Calculated properties

compound, space group, theory, first-neighbor distance r(Ca–Pt) [Å], first-neighbor distance r(Ca–Bi) [Å]
Ca2PtBi, "P4/mmm, No. 123", r2SCAN+rVV10, 3.00, 3.43